Simulation summary

SnPt$_{3}$Se$_{8}$ [#12], neutral fluorine interstitial ($\mathrm{F_{i}}$), 24 atoms per supercell, pure elements as reference by vdW-DF-cx (remark: doubtful: it includes the strain energy of another functional's geometry) => formation energy -1.10 eV
Ta$_{2}$Nb$_{2}$As$_{5}$P$_{3}$ [#8], neutral antisite arsenic on the tantalum sublattice (AsTa) (next to 4 As, 1 Nb, 4 P and 2 Ta), 36 atoms per supercell, pure elements as reference by r²SCAN+rVV10+SOC => formation energy 4.57 eV
Sc$_{3}$InHf$_{2}$N$_{6}$ [#6], neutral vacancy on the hafnium sublattice (VHf) (site 2 of 2), 24 atoms per supercell, pure elements as reference by DFT-HSE06 (remark: doubtful: it includes the strain energy of another functional's geometry) => formation energy 3.26 eV
BaSrFeO$_{4}$ [#63], neutral hydrogen interstitial ($\mathrm{H_{i}}$), 28 atoms per supercell, pure elements as reference by DFT-r2SCAN (remark: doubtful: the cells may differ in a second way, such as a distortion that only some of them made, so their differences needn't come from the stated change) => formation energy -0.56 eV